Crystal  Case  Theory  Remark  Result
gaseous CF3CHFCHF2  name: 1,1,1,2,3,3-hexafluoropropane  G0W0@ωB97X-D3(BJ)//ωB97X-D3(BJ)  -  E_B of occupied level 7 (numbered from the HOMO, degenerate levels grouped) 17.5 eV; E_B of occupied level 8 (numbered from the HOMO, degenerate levels grouped) 18.3 eV; E_B of occupied level 9 (numbered from the HOMO, degenerate levels grouped) 19.4 eV
gaseous SiMe3(OH)  name: hydroxytrimethylsilane  G0W0@ωB97X-D3(BJ)//ωB97X-D3(BJ)  -  E_B of occupied level 7 (numbered from the HOMO, degenerate levels grouped) 14.6 eV; E_B of occupied level 8 (numbered from the HOMO, degenerate levels grouped) 15.1 eV; E_B of occupied level 9 (numbered from the HOMO, degenerate levels grouped) 18.0 eV
gaseous MoCp2Cl  name: chlorobis(cyclopentadienyl)molybdenum  G0W0@ωB97X-D3(BJ)//ωB97X-D3(BJ)  not checked against measurements  E_B of occupied level 7 (numbered from the HOMO, degenerate levels grouped) 10.1 eV; E_B of occupied level 8 (numbered from the HOMO, degenerate levels grouped) 10.3 eV; E_B of occupied level 9 (numbered from the HOMO, degenerate levels grouped) 10.8 eV; E_B of occupied level 10 (numbered from the HOMO, degenerate levels grouped) 10.9 eV; E_B of occupied level 11 (numbered from the HOMO, degenerate levels grouped) 12.7 eV; E_B of occupied level 12 (numbered from the HOMO, degenerate levels grouped) 13.4 eV
gaseous Cu(nacnac)(CO)  name: carbonyl(N,N'-dimethyl-2,4-pentanediiminato)copper  G0W0@ωB97X-D3(BJ)//ωB97X-D3(BJ)  not checked against measurements  E_B of occupied level 7 (numbered from the HOMO, degenerate levels grouped) 10.3 eV; E_B of occupied level 8 (numbered from the HOMO, degenerate levels grouped) 10.9 eV; E_B of occupied level 9 (numbered from the HOMO, degenerate levels grouped) 11.2 eV; E_B of occupied level 10 (numbered from the HOMO, degenerate levels grouped) 11.3 eV; E_B of occupied level 11 (numbered from the HOMO, degenerate levels grouped) 12.6 eV; E_B of occupied level 12 (numbered from the HOMO, degenerate levels grouped) 12.6 eV